| Crystal | Space group | Theory | Remark | Mixing enthalpy with respect to I41/amd HfSiO4 and I41/amd HfSnO4 [meV per atom] |
|---|---|---|---|---|
| Hf2O8SiSn | I-4m2 | SCAN | doubtful: it includes the strain energy of another functional's geometry | 35.32 |